formula & symmetry & system & method & work function φ [eV] \\
\hline
Mg$_{3}$Rh$_{2}$Y$_{3}$Zn & P-62m & (10-10) slab, 12.8-Å-thick slab & r2SCAN meta-GGA & 3.08 \\
CuHfInPt & F-43m & (110) slab, 9.1-Å-thick slab & r2SCAN meta-GGA & 4.31 \\